Computed values

DFT-r2SCAN predicts that BeSnCTe (I212121) (at 4.5 GPa) (remark: doubtful) has a density of states within about 0.2 eV of the Fermi energy of 0.102 states/eV per atom. DFT-PBE predicts that CuCoSi2 (Pmn2_1) ((100) in-plane biaxial strain of -2.25%, no out-of-plane cell relaxation) has a density of states within about 0.2 eV of the Fermi energy of 0.341 states/eV per atom and a strain energy of 14.17 meV per atom. DFT-r2SCAN gives a nanosheet of Mn2PBiS6 a density of states within about 0.2 eV of the Fermi energy of 0.304 states/eV per atom, a spin polarization near the Fermi level of 100 % and a largest on-site spin moment of 3.832 Bohr magnetons. rev-vdW-DF2 gives SnWTe4 (P-6m2) (-3% biaxial strain in the (0001) plane) a density of states within about 0.2 eV of the Fermi energy of 0.422 states/eV per atom and an average in-plane normal stress (+ tensile, − compressive) of -2.148 GPa. DFT-PBE predicts that NbCrZrN3 (Imm2) (at 16 GPa) has a density of states within about 0.2 eV of the Fermi energy of 0.435 states/eV per atom, a spin polarization near the Fermi level of 16.80 % and a largest on-site spin moment of 2.632 Bohr magnetons. DFT-r2SCAN predicts that AlInIr4B4 (C2/m) has a density of states within about 0.2 eV of the Fermi energy of 0.150 states/eV per atom. DFT-PBEsol gives Li4Au2SiSn (R3m) a density of states within about 0.2 eV of the Fermi energy of 0.248 states/eV per atom. DFT-PBE gives PdIrSi2 (Pmn2_1) ((001)-plane biaxial strain: -1.5%) a density of states within about 0.2 eV of the Fermi energy of 0.189 states/eV per atom, a strain energy of 6.923 meV per atom and an average in-plane normal stress (+ tensile, − compressive) of -5.077 GPa.